Simulation summary

Compound & Case & Functional & Remark & Result \\
\hline
free pair of neutral sodium and lutetium atoms & lowest electronic state found, the interaction energy over the bare nuclei's repulsion & scalar-relativistic r²SCAN & not checked against measurements & screening function χ at an internuclear separation of 2 Å 0.000465; screening function χ at an internuclear separation of 2.2 Å 0.000275; screening function χ at an internuclear separation of 2.4 Å 0.000155; screening function χ at an internuclear separation of 2.6 Å 8.51e-05; screening function χ at an internuclear separation of 2.8 Å 5.44e-06; screening function χ at an internuclear separation of 3 Å -5.28e-05 \\
free pair of neutral niobium and thallium atoms & lowest electronic state found, the interaction energy over the bare nuclei's repulsion & scalar-relativistic r²SCAN & not checked against measurements & screening function χ at an internuclear separation of 0.35 Å 0.0812; screening function χ at an internuclear separation of 0.4 Å 0.0639; screening function χ at an internuclear separation of 0.45 Å 0.0502; screening function χ at an internuclear separation of 0.5 Å 0.0399; screening function χ at an internuclear separation of 0.6 Å 0.0263; screening function χ at an internuclear separation of 0.7 Å 0.0180 \\
free pair of neutral selenium and tantalum atoms & lowest electronic state found, the interaction energy over the bare nuclei's repulsion & scalar-relativistic r²SCAN & not checked against measurements; lacks spin-orbit coupling, which matters here & screening function χ at an internuclear separation of 1 Å 0.00539; screening function χ at an internuclear separation of 1.1 Å 0.00377; screening function χ at an internuclear separation of 1.2 Å 0.00265; screening function χ at an internuclear separation of 1.3 Å 0.00182; screening function χ at an internuclear separation of 1.4 Å 0.00121; screening function χ at an internuclear separation of 1.5 Å 0.000757 \\
an isolated pair of neutral Al and S atoms & lowest electronic state found, the interaction energy over the bare nuclei's repulsion & scalar-relativistic r²SCAN & not checked against measurements & screening function χ at an internuclear separation of 0.9 Å 0.0246; screening function χ at an internuclear separation of 1 Å 0.0186; screening function χ at an internuclear separation of 1.1 Å 0.0138; screening function χ at an internuclear separation of 1.2 Å 0.00977; screening function χ at an internuclear separation of 1.3 Å 0.00632; screening function χ at an internuclear separation of 1.4 Å 0.00352 \\
free pair of neutral technetium and mercury atoms & lowest electronic state found, the interaction energy over the bare nuclei's repulsion & scalar-relativistic r²SCAN & not checked against measurements; r2SCAN's free Tc atom has a configuration that isn't the lowest in CCSD(T) & screening function χ at an internuclear separation of 1.1 Å 0.00387; screening function χ at an internuclear separation of 1.2 Å 0.00275; screening function χ at an internuclear separation of 1.3 Å 0.00198; screening function χ at an internuclear separation of 1.4 Å 0.00143; screening function χ at an internuclear separation of 1.5 Å 0.00105; screening function χ at an internuclear separation of 1.6 Å 0.000752 \\
free pair of neutral indium and tin atoms & lowest electronic state found, the interaction energy over the bare nuclei's repulsion & scalar-relativistic r²SCAN & not checked against measurements & screening function χ at an internuclear separation of 1.4 Å 0.00192; screening function χ at an internuclear separation of 1.5 Å 0.00134; screening function χ at an internuclear separation of 1.6 Å 0.000924; screening function χ at an internuclear separation of 1.8 Å 0.000416; screening function χ at an internuclear separation of 2 Å 0.000149; screening function χ at an internuclear separation of 2.2 Å -1.83e-06 \\
free pair of neutral nickel and niobium atoms & lowest electronic state found, the interaction energy over the bare nuclei's repulsion & scalar-relativistic r²SCAN & not checked against measurements & screening function χ at an internuclear separation of 2 Å -0.000273 \\
free pair of neutral tin and osmium atoms & lowest electronic state found, the interaction energy over the bare nuclei's repulsion & scalar-relativistic r²SCAN & not checked against measurements & screening function χ at an internuclear separation of 0.4 Å 0.0608; screening function χ at an internuclear separation of 0.45 Å 0.0474; screening function χ at an internuclear separation of 0.5 Å 0.0377; screening function χ at an internuclear separation of 0.6 Å 0.0248; screening function χ at an internuclear separation of 0.7 Å 0.0166; screening function χ at an internuclear separation of 0.8 Å 0.0111 \\